- SrMg₂TeO₆ (No. 148), at 2.5 GPa: r²SCAN+D4 lowest zone-center optical phonon frequency (negative if imaginary) 103.8 cm^-1, mean electronic dielectric constant ε∞ 3.181, directionally averaged long-wavelength refractive index 1.784, extraordinary minus ordinary refractive index 0.045
- ScHf₂B₆ (No. 191): DFT-PBEsol lowest zone-center optical phonon frequency (negative if imaginary) 179.4 cm^-1, phonon-limited basal-plane resistivity at room temperature 5.348 uOhm cm, phonon-limited resistivity along the c axis at room temperature 6.625 uOhm cm, electron-phonon coupling constant λ 0.189, electronic MFP λe (T = 300 K) 25.86 nm
- Mo2RuAl9 (P312): PET-MAD-S 1.6 (machine-learned potential) lowest zone-center optical phonon frequency (negative if imaginary) 108.2 cm^-1
- LaSnC (No. 129): DFT-HSE06 lowest zone-center optical phonon frequency (negative if imaginary) -212.2 cm^-1
- Mg2Cd3S3Te2 (R3m), -1.6% uniaxial strain along [11-20]: DFT-r2SCAN lowest zone-center optical phonon frequency (negative if imaginary) 24.46 cm^-1
- strontium diazenide (SrN₂) (No. 15): HSEsol lowest zone-center optical phonon frequency (negative if imaginary) 117.8 cm^-1
- M'-gadolinium tantalate: CHGNet 0.3.0 (machine-learned potential) lowest zone-center optical phonon frequency (negative if imaginary) 86.93 cm^-1
- Sc₂InYN₄ (No. 65): DFT (LDA) lowest zone-center optical phonon frequency (negative if imaginary) 121.7 cm^-1
- L11 PtCu (No. 166): DFT-r2SCAN lowest zone-center optical phonon frequency (negative if imaginary) 111.9 cm^-1
- RbMgSbCl₆ (No. 149): DFT-PBEsol lowest zone-center optical phonon frequency (negative if imaginary) 31.19 cm^-1, mean electronic dielectric constant ε∞ 3.045, directionally averaged long-wavelength refractive index 1.745, extraordinary minus ordinary refractive index -0.168
- W₃Te₅Se (No. 8): rVV10 lowest zone-center optical phonon frequency (negative if imaginary) 27.88 cm^-1
- PtCu3 (Pm-3m), at 3 GPa: DFT-r2SCAN lowest zone-center optical phonon frequency (negative if imaginary) 142.8 cm^-1